α-aluminium oxide [R-3c], C-on-Al substitution complexed with an O interstitial, charge -1, atom: Al with 6 O at 1.82 to 2.20 Å, 3.2 Å from the defect / r²SCAN ΔSCF (remark: such values missed their lab check, which had only other elements) / Al 2p core-electron binding energy shift (ΔCEBE) relative to the pristine lattice 0.12 eV / initial-state component of the aluminum 2p XPS chemical shift, referenced to the defect-free host 0.12 eV / final-state relaxation contribution to the Al 2p BE shift from the perfect-lattice value 0.00 eV
aluminium nitride, O-on-N substitution complexed with an O-on-N substitution, charge 0, atom: Al with 1 O at 1.80 Å, 2 N at 1.89 to 1.90 Å and 1 Al at 2.56 Å, 1.8 Å from the defect / r²SCAN ΔSCF (remark: such values missed their lab check, which had only other elements) / Al 2p core-electron binding energy shift (ΔCEBE) relative to the pristine lattice -0.39 eV / initial-state component of the aluminum 2p XPS chemical shift, referenced to the defect-free host -0.08 eV / final-state relaxation contribution to the Al 2p BE shift from the perfect-lattice value -0.31 eV